Calculated properties

Formula & Symmetry & Case & Method & Remark & Result \\
\hline
TiPt$_{2}$S$_{3}$Se$_{3}$ & No. 8 & -0.75% (001) biaxial strain & rVV10 & - & elastic strain energy 1.087 meV per atom; average in-plane stress (tensile positive) -1.105 GPa \\
chalcopyrite CuBSe2 & I-42d & -4.5% biaxial strain in the (100) plane, other dimensions held & PET-OMat-S (machine-learned potential) & - & elastic strain energy 47.91 meV per atom; average in-plane stress (tensile positive) -10.88 GPa \\
Mg$_{2}$ZnN$_{2}$ & No. 139 & uniaxial strain ε = -1% along [100] & r2SCAN & - & elastic strain energy 1.109 meV per atom; tension-positive uniaxial stress -2.674 GPa \\
NaAlSe2 & C2 & +2.4% uniaxial strain along [010] & PBEsol & - & elastic strain energy 1.195 meV per atom; tension-positive uniaxial stress 0.430 GPa \\
LaYMo2N6 & Pm & -1.2% uniaxial strain along [001] & MACE-MPA-0+D3(BJ) (machine-learned potential) & - & elastic strain energy 0.644 meV per atom; tension-positive uniaxial stress -1.117 GPa \\
MgCd$_{3}$Hg$_{2}$S$_{6}$ & No. 156 & uniaxial strain ε = -0.8% along [11$\bar{2}$0] & r2SCAN & - & elastic strain energy 0.236 meV per atom; tension-positive uniaxial stress -0.377 GPa \\
Ag$_{2}$ZrCl$_{6}$ & No. 148 & biaxially strained by +2% in the (0001) plane, cell otherwise fixed & r2SCAN+rVV10 & - & elastic strain energy 2.937 meV per atom; average in-plane stress (tensile positive) 0.898 GPa \\
scrutinyite (lead(IV) oxide) & - & +3.6% [001]/[100] shear strain & PBEsol & - & elastic strain energy 2.688 meV per atom; shear stress 1.742 GPa \\
ordered Sr$_{0.5}$Ca$_{0.5}$GeSe$_{2}$ & No. 10 & -2.4% (001) biaxial strain & WC & - & elastic strain energy 8.026 meV per atom; average in-plane stress (tensile positive) -2.188 GPa \\
CeScSi & No. 139 & -1% (001) biaxial strain & HSE06 & doubtful & elastic strain energy 2.566 meV per atom; average in-plane stress (tensile positive) -1.657 GPa \\
RuIn$_{3}$ & No. 136 & uniaxial strain ε = +0.8% along [110] & r2SCAN & - & elastic strain energy 0.606 meV per atom; tension-positive uniaxial stress 1.071 GPa \\
TiNBr & R-3m & -3% uniaxial strain along [11-20] & rVV10 & - & elastic strain energy 6.257 meV per atom; tension-positive uniaxial stress -4.106 GPa \\
NbRhSn half-Heusler & - & uniaxial strain ε = +0.75% along [111] & PBEsol & - & elastic strain energy 0.600 meV per atom; tension-positive uniaxial stress 1.408 GPa \\
Ta2O5 & Pmmn & -1% biaxial strain in the (001) plane & PBEsol & - & elastic strain energy 4.278 meV per atom; average in-plane stress (tensile positive) -4.991 GPa \\
BeHg$_{3}$TeS$_{3}$ & No. 160 & uniaxial strain ε = -1.6% along [1$\bar{1}$00] & PBEsol & - & elastic strain energy 0.940 meV per atom; tension-positive uniaxial stress -0.766 GPa \\
body-centered cubic metallic lithium & - & +2.4% [001] uniaxial strain, lateral dimensions fixed & PET-OMAD-S (machine-learned potential) & - & elastic strain energy 0.487 meV per atom; tension-positive uniaxial stress 0.305 GPa \\
Mg$_{7}$S$_{2}$Se$_{3}$Te$_{2}$ & No. 160 & +2% (0001) biaxial strain & r2SCAN & - & elastic strain energy 5.788 meV per atom; average in-plane stress (tensile positive) 1.671 GPa \\
AgNCO & P21/m & +1% biaxial strain in the (001) plane & LDA & - & elastic strain energy 0.244 meV per atom; average in-plane stress (tensile positive) 0.297 GPa \\
NaGaO2 & I-42d & -3% biaxial strain in the (100) plane & r2SCAN & - & elastic strain energy 10.43 meV per atom; average in-plane stress (tensile positive) -4.511 GPa \\
Mg4Si3GeN8 & P1 & +1.2% uniaxial strain along [010] & PBEsol & - & elastic strain energy 1.113 meV per atom; tension-positive uniaxial stress 2.740 GPa \\
Y2H2SeS3 & Pm & -1.5% uniaxial strain along [010] & rVV10 & - & elastic strain energy 1.141 meV per atom; tension-positive uniaxial stress -1.106 GPa \\
CuPbAsO$_{4}$ & No. 2 & -1.5% (001) biaxial strain & r2SCAN & - & elastic strain energy 2.112 meV per atom; average in-plane stress (tensile positive) -1.554 GPa \\
ordered In$_{0.5}$Al$_{0.5}$Sb & No. 160 & -1.5% (0001) biaxial strain & LDA & - & elastic strain energy 4.821 meV per atom; average in-plane stress (tensile positive) -1.690 GPa \\
orthorhombic silicon(IV) sulfide & - & +1.8% [100]/[010] shear strain & PET-OMAD-S+D3(BJ) (machine-learned potential) & - & elastic strain energy 0.305 meV per atom; shear stress 0.245 GPa \\